DFT results

DFT (r2SCAN) run on LiTi3S4 (P-3m1) finished: net moment = 0.00 μB per atom
DFT (r2SCAN) run on TiSn3O8 (Pc), (130) surface finished: surface energy = 1.38 J/m²
a model fitted to full electron-phonon transport (PBEsol, on bands fitted to HSE06's, with spin-orbit coupling) run on zinc-blende CdSe, carriers: holes finished: best power factor with holes, as a mean over directions, by a model fitted to full matrix elements = 10 μW/(cm K²)
DFT (r2SCAN) run on SnZn₂P₂Te (I4̄m2) finished: net moment = 0.00 μB per atom